Ti4WIr3 [Im-3m] by anisotropic Eliashberg theory in PBEsol, with spin-orbit coupling => superconducting temperature by anisotropic Eliashberg theory, with spin-orbit coupling 4.8 K
AcMg [Pm-3m] by anisotropic Eliashberg theory in PBEsol, with spin-orbit coupling => superconducting temperature by anisotropic Eliashberg theory, with spin-orbit coupling 1.1 K